Q: What does PET-MAD-S 1.6 (machine-learned potential) give for NbRuSb half-Heusler?
A: The ΔE_f is -0.53 eV/atom.

Task: estimate the DFT (LDA) result for CuAgB2S4 (I-4).
Answer: electron effective mass 0.61 m0

Task: estimate the LAK result for HfZr4Cu (P4/mmm) (remark: doubtful: it includes the strain energy of another functional's geometry).
Answer: ΔE_f 0.02 eV/atom

Q: What does PBEsol0 give for Ruddlesden-Popper barium orthostannate (I4/mmm) ([001], [100] shear strain component = +4.5%) (remark: without LO-TO splitting)?
A: The highest phonon wavenumber at q = 0 (without LO–TO splitting) is 639 cm⁻¹.

Q: What does AM05 give for Pt7Ni (Fm-3m)?
A: The mean atomic volume is 14.4 Å³ per atom.

In the lab, SnI2 (C2/m) shows a band gap of 2.4 eV.
Task: estimate the DFT-HSE06 result for tin(II) iodide (C2/m).
Answer: calculated band gap 2.17 eV

Q: What does DFT (LDA) give for BaCa4Te5 (C2/m) (-1.5% isotropic strain within the (001) plane)?
A: The calculated band gap is 1.16 eV.

Experimentally, KTaO3 (Pm-3m) has a band gap of 3.5 eV (n-type).
Task: estimate the DD-r2SCANH result for KTO (Pm-3m) (uniaxial strain ∥ [111]: +2%, transverse dimensions constant).
Answer: calculated band gap 4.09 eV

Task: estimate the DFT-PBEsol result for AgZn2InSe4 (I-42m) (same cell size and shape as AgZn2InS4).
Answer: lowest ω_opt(Γ) (< 0 if imaginary) -28.99 cm⁻¹

Task: estimate the DFT-HSE06 result for Ba2TiTaO6 (P4/mmm) (remark: doubtful: it includes the strain energy of another functional's geometry).
Answer: ΔE_f -3.16 eV/atom

Q: What does DD-PBE0 give for ScFBrI (R3m)?
A: The calculated lowest direct bandgap is 3.051 eV.

Q: What does DFT-r2SCAN give for AgInTeSe (P1)?
A: The mean atomic volume is 25.0 Å³ per atom.

Task: estimate the r2SCAN+D3(BJ) result for copper(I) dicyanamide (Cmcm) (+1% isotropic strain within the (001) plane).
Answer: mean atomic volume 13.1 Å³ per atom

As measured, LiBr (Fm-3m) has a bulk modulus of 23.8 GPa.
Q: What does DFT (LDA) give for NaCl-type lithium bromide?
A: The incompressibility is 34 GPa.

Task: estimate the HSEsol result for Y2ZnC (P63/mmc).
Answer: DOS within ~0.2 eV of E_F 0.836 states/eV per atom

Q: What does DFT-r2SCAN give for CsIrS2 (R-3m)?
A: The Fermi velocity averaged over the Fermi surface is 2.618 10⁵ m/s.